DFT (PBEsol) predicts that interstitial N in a stack of orthorhombic Hf0.5Zr0.5O2 between TiN(111) electrodes with 5.6 more O per nm² (distance to the outermost electrode plane 1.4 Å, interface 2, sheet density 6.3×10¹³ cm⁻²) (remark: one site in one model; the defect moves or rebonds away from this site; the oxide holds a little charge at the Fermi level; only its sign was checked against measurements) has an electron Schottky barrier shift (positive if the effective work function rises) of 0.28 eV.
LAK gives interstitial H in a stack of amorphous HfO2 between W(110) electrodes with 6.2 more O per nm² (1.2 Å from the electrode's outer plane at interface 1, 8.8×10¹³ per cm²) (remark: one site in one model; only its sign was checked against measurements) an electron Schottky barrier shift (positive if the effective work function rises) of 0.02 eV.
DFT (r2SCAN) predicts that Ti replacing Hf in the TiN(001)/m-HfO$_2$(010)/TiN(001) stack with 7.5 additional O per square nanometre (interface 1, 2.9 Å from the electrode's outermost plane, site with 7 O neighbours, 9.4×10¹³ per cm²) (remark: one site in one model; only its sign was checked against measurements) has an electron Schottky barrier shift (positive if the effective work function rises) of 0.09 eV.
DFT (PBEsol) gives La on Ru's site in a stack of amorphous HfO2 between Ru(0001) electrodes (interface 1, 1.0 Å from the electrode's outermost plane, site bonded to 1 Hf and 9 Ru, 10.5×10¹³ /cm²) (remark: one site in one model; the defect moves or rebonds away from this site; only its sign was checked against measurements) an electron Schottky barrier shift (positive if the effective work function rises) of -0.03 eV.
DFT (PBEsol) predicts that O interstitial in an amorphous SiO$_2$ stack between TiN(001) electrodes with 1.7 nm⁻² excess O (distance to the outermost electrode plane 2.0 Å, interface 1, sheet density 8.6×10¹³ cm⁻²) (remark: one site in one model; only its sign was checked against measurements) has an electron Schottky barrier shift (positive if the effective work function rises) of 0.34 eV.
DFT (PBEsol) gives N_O in the TiN(001)/a-Al$_2$O$_3$/TiN(001) stack with 5.2 excess O per nm² (interface 1, 1.9 Å from the electrode's outermost plane, site bonded to 2 Al and 1 Ti, 8.6×10¹³ /cm²) (remark: one site in one model; only its sign was checked against measurements) an electron Schottky barrier shift (positive if the effective work function rises) of 0.04 eV.
DFT (PBEsol) gives oxygen vacancy in TaN(001)/amorphous SiO$_2$/TaN(001) capacitor stack with 4.0 nm⁻² of additional oxygen (interface 1, 2.2 Å from the electrode's outermost plane, site bonded to 1 Si and 1 Ta, 8.0×10¹³ /cm²) (remark: one site in one model; only its sign was checked against measurements) an electron Schottky barrier shift (positive if the effective work function rises) of 0.24 eV.
hybrid DFT (HSE06) gives N on O's site in a stack of amorphous Al2O3 between TaN(001) electrodes (2.1 Å from the electrode's outer plane at interface 1, at a site bonded to 2 Al + 1 Ta, 8.0×10¹³ per cm²) (remark: one site in one model; only its sign was checked against measurements) an electron Schottky barrier shift (positive if the effective work function rises) of 0.28 eV.
DFT (PBEsol) predicts that interstitial O in a stack of amorphous SiO$_2$ between Ru(0001) electrodes with 1.1 more O per nm² (distance to the outermost electrode plane 1.2 Å, interface 1, sheet density 10.5×10¹³ cm⁻²) (remark: one site in one model; only its sign was checked against measurements) has an electron Schottky barrier shift (positive if the effective work function rises) of 0.01 eV.
LAK gives N_i in an amorphous-Al$_2$O$_3$ stack bounded by W(110) electrodes, with 6.2 more O atoms per nm² (distance to the outermost electrode plane 1.3 Å, interface 1, sheet density 8.8×10¹³ cm⁻²) (remark: one site in one model; the defect moves or rebonds away from this site; includes a wider rearrangement of the stack; another form of the defect shifts it differently; only its sign was checked against measurements) an electron Schottky barrier shift (positive if the effective work function rises) of 0.16 eV.
DFT (PBEsol) gives Ti on Hf's site in a stack of amorphous HfO2 and amorphous SiO2 between TiN(001) electrodes with 1.7 more O per nm² (2.1 Å from the electrode's outermost atomic layer at interface 1 with the amorphous HfO$_2$, bonded to 1 N plus 6 O, 8.6×10¹³ cm⁻²) (remark: one site in one model; includes a wider rearrangement of the stack; only its sign was checked against measurements) an electron Schottky barrier shift (positive if the effective work function rises) of -0.03 eV.
DFT (PBEsol) predicts that O interstitial in an amorphous Ta$_2$O$_5$ stack between TiN(001) electrodes with 5.2 nm⁻² excess O (distance to the outermost electrode plane 1.8 Å, interface 2, sheet density 8.6×10¹³ cm⁻²) (remark: one site in one model; includes another atom's leaving its site; only its sign was checked against measurements) has an electron Schottky barrier shift (positive if the effective work function rises) of -0.14 eV.